## gaseous CoBr, name: cobalt monobromide
B2GP-PLYP-D3(BJ)//ωB97X-D3(BJ) results
remark: not checked against measurements; spin-contaminated; an electronic state is unsure; a ground state's spin is unsure
adiabatic electron affinity: 1.77 eV

## gaseous CoMe, name: methylcobalt
ωB97M-V//ωB97X-D3(BJ) results
remark: not checked against measurements; a ground state's spin is unsure
adiabatic electron affinity: 0.51 eV
anion vertical detachment energy: 0.56 eV